First-principles data

formula & symmetry & system & functional & remark & result \\
\hline
anatase TiO2 & I41/amd & N on O's site next to a vacancy of O & DFT-HSE06 & N_O–v_O(+1) is lower with its parts further apart; a level of N_O–v_O may be missing & metastable transition level above valence band (+2/+1) 1.80 eV; metastable transition level below conduction band (+2/+1) 1.85 eV \\
ferroelectric orthorhombic HfO2 & - & pair made of Zr replacing Hf and a H interstitial defect (Zr_{Hf}–H_{i}) & DFT-r2SCAN & - & metastable transition level above valence band (+1/0) 4.42 eV; metastable transition level above valence band (0/-1) 1.99 eV \\
4H-SiC & P63mc & As on Si's site next to interstitial O & DFT-HSE06 & - & metastable transition level above valence band (+1/0) 3.00 eV; metastable transition level below conduction band (+1/0) 0.14 eV; metastable transition level above valence band (0/-1) 1.34 eV; metastable transition level below conduction band (0/-1) 1.80 eV \\
quartz (SiO2) & P3_221, trigonal & pair made of C replacing O and F replacing O (CO–FO) & DFT-HSE06 & the host may rearrange around C_O–F_O(+3); C_O–F_O(+3) may not be converged & metastable transition level above valence band (+3/+2) 1.20 eV; metastable transition level below conduction band (+3/+2) 6.59 eV \\
alpha-Al2O3 & - & Cu interstitial defect (Cu_{i}) & DFT-r2SCAN & the host may rearrange around Cu_i(-1) & metastable transition level above valence band (0/-1) 5.92 eV \\
InGaZnO4 & P2/m, monoclinic & pair made of a Ga-on-Zn antisite and an In vacancy defect (GaZn–VIn), ordered alloy & DFT-HSE06 & Ga_Zn–v_In(0) can rearrange into a lower defect; Ga_Zn–v_In can rearrange into a lower defect & metastable transition level above valence band (0/-1) 0.73 eV; metastable transition level below conduction band (0/-1) 2.25 eV \\
zincblende ZnS & F-43m, cubic & pair made of Al replacing Zn and Cl replacing S (AlZn–ClS) & DFT-r2SCAN & Al_Zn–Cl_S(+2) is lower with its parts further apart & metastable transition level above valence band (+2/+1) 2.28 eV \\
zincblende AlAs & - & pair made of O replacing As and O replacing As (OAs–OAs) & DFT-r2SCAN & the host may rearrange around O_As–O_As(0) & metastable transition level above valence band (+1/0) 0.34 eV \\